When CdZnO2 in Cm (P1 order with 54% unlike pairs) is calculated with HSE06+D3(BJ) (remark: doubtful: it includes the strain energy of another functional's geometry), the ΔE relative to the Cm ordered structure (58% unlike pairs) is 5.816 meV/atom. When MgTe2Zn in Cm is calculated with LDA, the ΔE relative to the Cm ordered structure (58% unlike pairs) is 9.091 meV/atom.